DFT-r2SCAN predicts that a (010)-oriented GdPdZn$_{2}$ surface (Cmcm, No. 63) has a work function of 3.0 eV.

DFT-r2SCAN gives Fe3Au (Pm-3m) a volume of 13 Å³ per atom.

DD-r²SCANH with spin-orbit coupling predicts that CuAlTeSe (Cc, No. 9) has a theoretical band gap of 2.3 eV.

DD-RSH-CAM with spin-orbit coupling predicts that BaIn2P2 (P63/mmc) has a theoretical excess of the least direct gap over the band gap by DD-RSH-CAM of 0.00 eV.

DFT-r2SCAN predicts that CoPd4 (I4/mmm) has a density of 11.31 g/cm³, an energy above competing phases of 6 meV/atom, a cohesive energy of 4.24 eV/atom and a states at Fermi level of 0.93 per eV per atom.

r²SCAN+rVV10 gives CaGeTe$_{2}$ (Pm, No. 6) a magnetic moment of 0.0 μB per atom.

DFT-HSE06 gives K$_{2}$CuP (Cmcm, No. 63) a theoretical band gap of 1.9 eV.

r²SCAN+rVV10 predicts that GaNb$_{4}$Te$_{4}$Se$_{4}$ (R3m, No. 160) has a volume of 25 Å³ per atom.

DFT-r2SCAN gives ZnAlSbTe (Pmn2$_{1}$, No. 31) a bulk modulus of 52 GPa.

r²SCAN+rVV10 predicts that Na$_{2}$Sn$_{2}$S$_{3}$ (C2/m, No. 12) has a density of 3.51 g/cm³, an energy above competing phases of 60 meV/atom and a cohesive energy of 3.48 eV/atom.

DFT-r2SCAN predicts that SrCuP (P6$_{3}$/mmc, No. 194) has a magnetic moment of 0.0 μB per atom.

DFT-r2SCAN predicts that LaRh$_{3}$PtB (P6/mmm, No. 191) has a shear modulus of 68 GPa and a Young's modulus of 182 GPa.

DFT-r2SCAN gives Y$_{3}$Ni (Pnma, No. 62) a formation energy of -0.2 eV per atom.

DFT-r2SCAN predicts that Li$_{2}$SbSe$_{3}$ (P-1, No. 2) has a shear modulus of 8 GPa and a Young's modulus of 21 GPa.

r²SCAN+rVV10 gives Ag$_{2}$MgSiSe$_{4}$ (I-4, No. 82) a static dielectric constant of 9.

r²SCAN+U gives LiNiSnO$_{4}$ (Imma, No. 74) a largest atomic moment of 1.02 μB, a magnetisation of 0.15 T and a lead of parallel spins over the best other order of 4 meV per magnetic atom.

DFT-r2SCAN gives Ti$_{2}$MnRh (Fm-3m, No. 225) a bulk modulus of 207 GPa.

DFT-HSE06 gives Na$_{3}$BO$_{3}$ (P2$_{1}$/c, No. 14) a theoretical band gap of 4.8 eV.

DFT-HSE06 gives CdGa$_{2}$SiAs$_{4}$ (I-42m, No. 121) a theoretical least direct gap of 1.17 eV.

G₀W₀@HSE06 gives MgFeCrO$_{4}$ (Imma, No. 74) a least direct gap within one spin by G0W0 from HSE06 of 3.63 eV, a splitting of the conduction edge between the spins by G0W0 from HSE06 of 1.95 eV, a band gap by G0W0 from HSE06 of 3.63 eV and a splitting of the valence edge between the spins by G0W0 from HSE06 of 0.65 eV.

DFT-r2SCAN gives YFe$_{6}$Ga$_{6}$ (Immm, No. 71) a bulk modulus of 124 GPa.

DFT-r2SCAN predicts that Ni$_{2}$SiP (Pmc2$_{1}$, No. 26) has a volume of 12 Å³ per atom.

r²SCAN+rVV10 gives BaP$_{3}$ (C2/m, No. 12) a shear modulus of 27 GPa and a Young's modulus of 68 GPa.

r²SCAN+rVV10 gives La$_{2}$ZnSb$_{4}$ (P-4m2, No. 115) a formation energy of -0.9 eV per atom.